Calculated properties

When the gas-phase oxidative addition Ru(CO)3 + HBr → RuHBr(CO)3 is calculated with PBE0-D3(BJ)//ωB97X-D3(BJ) (remark: the same calculation in ωB97M-V missed its lab check on transition metals' reaction enthalpies), the ΔHr(T = 298 K) is -222.0 kJ/mol.
When the gas-phase protolysis WO(NH2)Cl3 + NH3 → WO(NH2)2Cl2 + HCl is calculated with PW6B95-D3(BJ)//ωB97X-D3(BJ) (remark: the same calculation in ωB97M-V missed its lab check on transition metals' reaction enthalpies), the ΔHr(T = 298 K) is 12.6 kJ/mol.
When the gas-phase abstraction Rh(MeCp)(chd) + NH2 → Rh(cyclo[CH2CHCHCHCHCH])(MeCp) + NH3 (chd: 1,3-cyclohexadiene) is calculated with PBE0-D3(BJ)//ωB97X-D3(BJ) (remark: the same calculation in ωB97M-V missed its lab check on transition metals' reaction enthalpies), the ΔHr(T = 298 K) is -99.3 kJ/mol.
When the gas-phase reaction of RhCl(PF3)2 with (CH3)2NNH2 to form Rh(CH3N(CH3)NH)(PF3)2 by proton transfer and HCl elimination is calculated with r2SCAN-D4//ωB97X-D3(BJ) (remark: the same calculation in ωB97M-V missed its lab check on transition metals' reaction enthalpies), the ΔHr(T = 298 K) is -27.3 kJ/mol.
When the reaction of HfH2(CH3O)2 with H2 to form HfH3(CH3O) and CH3OH in the gas phase is calculated with r2SCAN-D4//ωB97X-D3(BJ) (remark: the same calculation in ωB97M-V missed its lab check on transition metals' reaction enthalpies), the ΔHr(T = 298 K) is 205.6 kJ/mol.
When the gas-phase protolysis MoBr4 + CH3CH(CH3)OH → Mo(CH3CH(CH3)O)Br3 + HBr is calculated with PW6B95-D3(BJ)//ωB97X-D3(BJ) (remark: the same calculation in ωB97M-V missed its lab check on transition metals' reaction enthalpies), the ΔHr(T = 298 K) is 13.7 kJ/mol.
When the gas-phase protolysis MoH(CH3O)Cp2 + CH3OH → Mo(CH3O)2Cp2 + H2 is calculated with PW6B95-D3(BJ)//ωB97X-D3(BJ) (remark: the same calculation in ωB97M-V missed its lab check on transition metals' reaction enthalpies), the ΔHr(T = 298 K) is 12.2 kJ/mol.
We ran PBE0-D3(BJ)//ωB97X-D3(BJ) on the ligand redistribution ScCl3(g) + BBr3(g) → ScBrCl2(g) + BBr2Cl(g) (remark: not checked against measurements) and found that its ΔHr(T = 298 K) is -12.0 kJ/mol.